DFT results

| compound | case | method | remark | ligand-uptake reaction energy [eV] |
|---|---|---|---|---|
| clean (-111) facet of m-ZrO₂ | reaction Zr(CF3COO)2* + CF3COOH(g) → Zr(CF3COO)3* + H* (on O) at a top Zr atom (originally bonded to 6 O), 1.33 nm² cell | ωB97M-V//r2SCAN+rVV10 | not checked against measurements; a state may be metastable | -2.10 |